DFT results

Crystal  System  Method  Remark  Result
a free-standing (101) film of 5 cation layers cut from tetragonal (P42/nmc) HfO2  indexed on a 3.6 × 3.6 × 5.2 Å cell, with 4 × (O replaced by 2 F) on each face per 45 Å² cell  r2SCAN on r2SCAN+rVV10 geometries  not checked against measurements; the bare film is only metastable; it may have no barrier to the lower form; only metastable  surface reaction energy for HF on the bare film, per O swapped for 2 F with H2O eliminated (negative if downhill) -1.704 eV
nonpolar o-phase (Pbcn) ZrO2 (110) film with 4 layers of metal ions and vacuum on both sides  H2O adsorbed on both surfaces at 3 per 39 Å² each, indexed to lattice parameters 5.0, 5.6 and 5.2 Å  one-shot HSE06 on r2SCAN+rVV10 orbitals and geometries  the same calculation in r2SCAN+rVV10 missed its lab check; the Pbcn crystal isn't quite a minimum; the bare film is only metastable; it may have no barrier to the lower form; only metastable  ΔE per adsorbed H2O with respect to the clean film (negative when adsorption is favored) -1.327 eV